First-principles data

monoclinic LaIrO₄ (space group P2₁/c) by r2SCAN+rVV10 => volume 13.0 Å³/atom
monoclinic Ag₃PTe₂S₂ (space group Pc) by DFT (r2SCAN) => volume 26.3 Å³/atom